Computed values

[detailed balance with unit sticking on optB88-vdW//rev-vdW-DF2] NiI2 adsorbate on NiSi2(111), Si-terminated (remark: the same calculation in rev-vdW-DF2 missed its lab check on binding energies): desorption rate constant at 200 °C, log10(k/s⁻¹) = -19.9, desorption rate constant at 300 °C, log10(k/s⁻¹) = -13.4, desorption rate constant at 400 °C, log10(k/s⁻¹) = -8.9
[r2SCAN with semicore states] a-In-Zn-O (cation ratio In:Zn = 1:3), O atom (bonded to 4 Zn at 1.93 to 2.04 Å), defect-free, quenched sample 2 (remark: such values missed their lab check; a learned potential made the glass): NQCC C_Q for ¹⁷O = -1.99 MHz
[harmonic transition-state theory on r2SCAN+rVV10//rev-vdW-DF2] CH3CHCHC(CH3)O* → CH3CCHC(CH3)O* + H* on Co/Si-terminated CoSi(100) (remark: the same calculation in rev-vdW-DF2 missed its lab check on barriers; the slab's lower magnetic state isn't used): decadic logarithm of the forward rate coefficient in s⁻¹ at 200 °C = 4.5, decadic logarithm of the forward rate coefficient in s⁻¹ at 300 °C = 6.1, decadic logarithm of the forward rate coefficient in s⁻¹ at 400 °C = 7.3, log10 of the reverse rate coefficient in s⁻¹ per surface site at 300 °C, for unit coverages of the reacting species = 9.8, log10 of the probability of reaction per surface impingement from the gas at 300 °C = 0.0
[r2SCAN + transition-state theory with r2SCAN vibrations] ZrSi (zirconium silicide) in Cmcm, No. 63, stoichiometric crystal (remark: this method missed its lab check on diffusion in compounds; a lower path may exist): Arrhenius activation energy of the c-axis mass-transport diffusion coefficient of Si (not the tracer coefficient) at 300 °C = 3.07 eV, lg D of Si parallel to c at 100 °C, mass-transport diffusivity rather than tracer diffusivity, D in cm² s⁻¹ = -43.4, lg D of Si parallel to c at 300 °C, mass-transport diffusivity rather than tracer diffusivity, D in cm² s⁻¹ = -28.9, lg D of Si parallel to c at 400 °C, mass-transport diffusivity rather than tracer diffusivity, D in cm² s⁻¹ = -24.9, D0,c(Si), net-transport diffusivity, not tracer = 0.01 cm²/s, activation volume ΔV* of the net-transport diffusion coefficient of Si along c (not the tracer coefficient) = 0.87 atomic volumes
[rev-vdW-DF2] Al(N(CH3)2)2(Me-amd) adsorbed on Al/Ir-terminated IrAl(110), Me-amd: N,N'-dimethylacetamidinate: shortest Al–Ir bond length between adsorbate and surface = 2.44 Å, nearest-neighbor distance from adsorbate Al to surface Al = 2.79 Å, shortest N–Al bond length between adsorbate and surface = 2.02 Å, length of the longest Al-N bond within the adsorbed species = 1.97 Å, length of the longest C-N bond within the adsorbed species = 1.48 Å, carbon–carbon bond length in the adsorbate = 1.51 Å
[r2SCAN] a-Ga-Zn-O (cation ratio Ga:Zn = 1:1), Ga atom (neighbours O at 1.85, 1.90 and 1.92 Å; H at 1.57 Å; nearest metal Ga at 2.94 Å; 1.57 Å from the defect) at an O vacancy holding one H (charge 0; as H on metal; the missing O was bonded to 1 Ga and 3 Zn; nearest metals Ga at 1.9 Å, Zn at 2.4 Å, Zn at 2.6 Å, Ga at 2.8 Å and Zn at 2.9 Å) (remark: a learned potential made the glass; this form is never the stable one in HSE06): l = 0 component of the spin population in the atom's PAW augmentation sphere = 0.003 electrons, p-orbital spin population in the atom's PAW sphere = 0.006 electrons, on-site d spin population (PAW sphere) = 0.000 electrons
[r2SCAN] single O atom inserted into amorphous W4N, mean over cells, without zero-point energy (remark: not checked against measurements; the glass itself settled at a site, which makes this unsure; a most stable site has a host atom moved to another place, and a lower one may have been missed; a learned potential made the glass): incorporation energy per atom at the most stable site (triplet O2 gas reference) = -2.81 eV
[RPBE at r2SCAN's lattice] baddeleyite-type HfO2, Mg–C defect pair (Mg_{Hf}–C_{O}), charge +1, at a 3-fold site of O, C1 symmetry, local vibrational mode: the only one (remark: its lab check passed, but had no case like this): harmonic vibrational frequency = 999 1/cm
[LC-ωPBE-D3(BJ)/SMD//B3LYP-D4] HF-induced Si-Br cleavage in Si(SiH3)3-Br (halogen-etched Si cluster model, aqueous), 1 further explicit water, etchant at 1 mol/L, associative path (remark: this method missed its lab check; rough, as its top isn't a saddle): overall free-energy barrier ΔG‡ (25 °C, largest climb from the reactants or any earlier minimum) = 95.5 kJ/mol, log10 k (Eyring, per bond, k in s⁻¹, 25 °C, 1 M etchant) = -3.9
[r2SCAN+rVV10//rev-vdW-DF2] the reaction BH2* → BH* + H* on Mo(321) (remark: the same calculation in rev-vdW-DF2 missed its lab check): ETS − EIS, with the adsorbed reactant as initial state = 0.35 eV
[RPBE on r2SCAN+rVV10 geometries] a shorted capacitor of tetragonal (P4mm) KNbO3 (001) between Pd(001) electrodes, 17 cation planes thick, ending in KO, fcc Pd strained to fit the film, abrupt single-domain model (remark: the same calculation in HSE06 missed its lab check): electron injection barrier at the electrode from which the polarization points away = 1.30 eV, electron barrier height for polarization directed toward the interface = 0.61 eV, hole barrier height for polarization directed away from the interface = 0.33 eV, hole barrier height for polarization directed toward the interface = 1.02 eV
[r2SCAN+rVV10] H:InP(001)-2×2, neutral Zn atom on In's site, one H on each dimer, 1.39 nm² cell (remark: a carrier lies partly on the slab's underside): average Zn–host bond length for Zn in the second atomic layer = 2.44 Å, mean length of the Zn atom's bonds to the host (in the fourth atomic layer) = 2.36 Å, average bond length between a Zn atom in the sixth atomic layer and its host neighbors = 2.39 Å, mean length of the Zn atom's bonds to the host (in the eighth atomic layer) = 2.38 Å, mean length of the Zn atom's bonds to the host (in the tenth atomic layer) = 2.39 Å